Calculated properties

r2SCAN + SOC predicts that FrK₄Br₅ (Immm) has a spin-splitting energy ΔE (VB) of 0.00 meV, a spin-splitting parameter α of the valence band of 0.00 eV Å, an energy separation of the spin-split conduction bands of 0.00 meV and a conduction-band spin-splitting coefficient α of 0.00 eV Å. r2SCAN + SOC predicts that SrY₂Si₂S₈ (Cc) has a spin-splitting energy ΔE (VB) of 16 meV, a spin-splitting parameter α of the valence band of 0.08 eV Å and an energy separation of the spin-split conduction bands of 15 meV. r2SCAN + SOC gives acetonitrile (C₂H₃N) (P2₁/c) a spin-splitting energy ΔE (VB) of 0.00 meV, a spin-splitting parameter α of the valence band of 0.00 eV Å, an energy separation of the spin-split conduction bands of 0.00 meV and a conduction-band spin-splitting coefficient α of 0.00 eV Å. r2SCAN + SOC predicts that CsTl₂LaF₆ (R3) has a spin-splitting energy ΔE (VB) of 0.00 meV, an energy separation of the spin-split conduction bands of 7 meV and a conduction-band spin-splitting coefficient α of 0.20 eV Å. r2SCAN + SOC predicts that sodium diselenide (Na₂Se₂) (P6₃/mmc) has a spin-splitting energy ΔE (VB) of 0.00 meV, a spin-splitting parameter α of the valence band of 0.00 eV Å, an energy separation of the spin-split conduction bands of 0.00 meV and a conduction-band spin-splitting coefficient α of 0.00 eV Å. r2SCAN + SOC predicts that Sr3SeF3 (R-3) has a spin-splitting energy ΔE (VB) of 0.00 meV, a spin-splitting parameter α of the valence band of 0.00 eV Å, an energy separation of the spin-split conduction bands of 0.00 meV and a conduction-band spin-splitting coefficient α of 0.00 eV Å. r2SCAN + SOC gives Cu₂GeO₃ (Cc) a spin-splitting energy ΔE (VB) of 0.00 meV, a spin-splitting parameter α of the valence band of 0.06 eV Å, an energy separation of the spin-split conduction bands of 0.00 meV and a conduction-band spin-splitting coefficient α of 0.09 eV Å. r2SCAN + SOC predicts that Fr₅AuPoO₂ (P4/mmm) has a spin-splitting energy ΔE (VB) of 0.00 meV, a spin-splitting parameter α of the valence band of 0.00 eV Å, an energy separation of the spin-split conduction bands of 0.00 meV and a conduction-band spin-splitting coefficient α of 0.00 eV Å. r2SCAN + SOC gives C₅H₁₁N₁₃O₇ (P1̄) a spin-splitting energy ΔE (VB) of 0.00 meV, a spin-splitting parameter α of the valence band of 0.00 eV Å, an energy separation of the spin-split conduction bands of 0.00 meV and a conduction-band spin-splitting coefficient α of 0.00 eV Å. r2SCAN + SOC gives Na₂SiN₂ (Ibam) a spin-splitting energy ΔE (VB) of 0.00 meV, a spin-splitting parameter α of the valence band of 0.00 eV Å, an energy separation of the spin-split conduction bands of 0.00 meV and a conduction-band spin-splitting coefficient α of 0.00 eV Å. r2SCAN + SOC predicts that La2O2(CO3) (Cmcm) has a spin-splitting energy ΔE (VB) of 0.00 meV, a spin-splitting parameter α of the valence band of 0.00 eV Å, an energy separation of the spin-split conduction bands of 0.00 meV and a conduction-band spin-splitting coefficient α of 0.00 eV Å. r2SCAN + SOC predicts that CdSn₂Cl₆ (C2/m) has a spin-splitting energy ΔE (VB) of 0.00 meV, a spin-splitting parameter α of the valence band of 0.00 eV Å, an energy separation of the spin-split conduction bands of 0.00 meV and a conduction-band spin-splitting coefficient α of 0.00 eV Å.